LaLuIn<sub>2</sub>O<sub>6</sub> (I-42m)
functional: SevenNet-l3i5 (machine-learned potential)
formation energy: -2.32 eV/atom

Ge2Sb2STe4 (Cm)
functional: PET-OMAD-S (machine-learned potential)
lowest optical phonon at the zone centre (negative if imaginary): -141.1 cm⁻¹

ordered W<sub>0.5</sub>Mo<sub>0.5</sub>O<sub>3</sub> (P2<sub>1</sub>), -3% isotropic strain within the (001) plane
functional: r2SCAN
lattice constant a: 3.820 Å
lattice constant b: 7.367 Å
lattice constant c: 7.754 Å
density: 5.719 g/cm³
mean distance to the nearest neighbour: 1.778 Å
shortest distance from W to its first shell of neighbours: 1.758 Å

MoTe<sub>2</sub>, two-dimensional structure
functional: LAK
computed smallest direct gap: 1.100 eV